Computed values

crystal, system, functional, remark, result
a-InGaZnO (In:Ga:Zn = 1:1:2), "O atom (bonded to 1 In, 1 Ga and 1 Zn; 3.31 Å from the defect) at an O vacancy holding one H (charge +1; as H on metal; the missing O was bonded to 1 Ga and 2 Zn; nearest metals Zn at 1.7 Å, Zn at 1.8 Å, Ga at 2.6 Å, Zn at 3.1 Å and Ga at 3.2 Å)", LAK on r2SCAN geometries, such values missed their lab check; a learned potential made the glass, NQCC C_Q for ¹⁷O 5.65 MHz
a-InGaZnO (In:Ga:Zn = 3:1:1), "O atom (bonded to 3 In and 1 Ga; 3.84 Å from the defect) at interstitial H (charge -1; as H on metal; nearest metals Ga at 1.6 Å, Ga at 2.1 Å, Ga at 3.1 Å, In at 3.2 Å and In at 3.2 Å)", LAK on r2SCAN geometries, such values missed their lab check; a learned potential made the glass; usually not the lowest form at this charge, NQCC C_Q for ¹⁷O -2.89 MHz
amorphous-phase InGaZnO4, "O atom (bonded to 4 Zn; 2.90 Å from the defect) at an O vacancy holding two H (charge 0; as two H on metals; the missing O was bonded to 3 In and 1 Zn; nearest metals In at 2.1 Å, In at 2.3 Å, Zn at 2.3 Å, In at 2.4 Å and Zn at 2.9 Å)", LAK on r2SCAN geometries, such values missed their lab check; a learned potential made the glass; includes a lasting rearrangement of the glass, NQCC C_Q for ¹⁷O 2.68 MHz
amorphous-phase Ga2O3, "O atom (bonded to 3 Ga; 3.20 Å from the defect) at interstitial H (charge -1; as a hydroxyl; nearest metals Ga at 2.4 Å, Ga at 2.4 Å, Ga at 2.8 Å, Ga at 3.0 Å and Ga at 3.3 Å)", HSE06 on r2SCAN geometries, "such values missed their lab check; a learned potential made the glass; metals trap two of the electrons, and in HSE06 such forms are almost never as stable as charge +1; includes a lasting rearrangement of the glass", NQCC C_Q for ¹⁷O 5.64 MHz
a-InGaZnO (In:Ga:Zn = 5:1:6), "O atom (bonded to 2 In and 2 Zn; 2.99 Å from the defect) at an O vacancy holding one H (charge +1; as H on metal; the missing O was bonded to 1 In, 1 Ga and 1 Zn; nearest metals Ga at 1.8 Å, In at 2.0 Å, Zn at 2.8 Å, In at 3.4 Å and Zn at 3.7 Å)", LAK on r2SCAN geometries, such values missed their lab check; a learned potential made the glass, NQCC C_Q for ¹⁷O -2.54 MHz
amorphous In-Ga-Zn oxide (In:Ga:Zn = 2:2:1), "O atom (bonded to 2 In, 1 Ga and 1 Zn at 1.92 to 2.19 Å), defect-free, quenched sample 5", r²SCAN, "such values missed their lab check; a learned potential made the glass; the sign means little, as η is near 1", NQCC C_Q for ¹⁷O 1.86 MHz; EFG asymmetry parameter η 0.99
a-InGaZnO (In:Ga:Zn = 1:2:1), "O atom (neighbours Ga at 1.83 Å (which has 4 O), Ga at 1.89 Å (4 O), Zn at 1.92 Å (4 O); 2.41 Å from the defect) at an O vacancy (charge 0; the missing O was bonded to 3 Ga; nearest metals Ga at 1.5 Å, Ga at 1.7 Å, Ga at 2.6 Å, Ga at 3.4 Å and Zn at 3.4 Å)", r²SCAN, such values missed their lab check; a learned potential made the glass, NQCC C_Q for ¹⁷O 4.94 MHz; EFG asymmetry parameter η 0.52
amorphous GaZnO_x (Ga/Zn = 5/1), "O atom (bonded to 2 Ga and 1 Zn; 3.22 Å from the defect) at an O vacancy (charge 0; the missing O was bonded to 3 Ga; nearest metals Ga at 1.5 Å, Ga at 1.9 Å, Ga at 2.5 Å, Ga at 3.1 Å and Ga at 3.5 Å)", r²SCAN, such values missed their lab check; a learned potential made the glass, NQCC C_Q for ¹⁷O 4.69 MHz; EFG asymmetry parameter η 0.44